Q: What does r²SCAN give for a Sn atom occupying a P lattice site (Sn(P)) (site 4 of 7) in gallium aluminum phosphide Ga3Al4P7 in R3m (14.3% Sn-doped) (remark: doubtful)?
A: The total magnetization of the cell is 0.306 Bohr magnetons and the maximum local spin moment is 0.066 Bohr magnetons.

Task: estimate the RPBE result for a Ge atom occupying an Al lattice site (Ge(Al)) in thallium aluminum fluoride TlAlF4 in I4/mcm (1-in-4 replacement).
Answer: total magnetization of the cell 1 Bohr magnetons and maximum local spin moment 0.375 Bohr magnetons

Q: What does PBEsol give for a Cd atom occupying a Ni lattice site (Cd(Ni)) (site 1 of 3) in CaHfNi10 intermetallic in P6/mmm (3.33% Cd-doped) (remark: doubtful)?
A: The total magnetization of the cell is 6.291 Bohr magnetons.

Q: What does PBEsol give for a Pb atom occupying a Na lattice site (Pb(Na)) (site 3 of 3) in sodium lithium rhenium oxide Na3Li2ReO6 in C2 (1-in-9 replacement)?
A: The total magnetization of the cell is 0.999 Bohr magnetons and the maximum local spin moment is 0.304 Bohr magnetons.